Simulation summary

Crystal  Functional  Remark  Energy penalty for substitutional occupancy by Ta relative to its most stable state there [eV]  Relative energy of the substitutional Ta–vacancy pair on Rh sites, referenced to the most stable Ta state there [eV]
diffusion of tantalum in bulk rhodium  RPBE  the same calculation in r2SCAN missed its lab check  0.00  1.59